Within PBEsol on HSE06 geometries, In-site Au in c-indium sesquioxide (charge +1, spin 1/2, on the In site with 6 O at a mean 2.18 Å, about Ci symmetry, nucleus: In with 6 O at 2.13 to 2.23 Å, 3.87 Å from the atom with the most spin, mean of 2 alike) (remark: this charge is never the stable one; the sign means little, as η is near 1) is found to have an indium-115 quadrupole coupling constant eQV_zz/h of -106 MHz.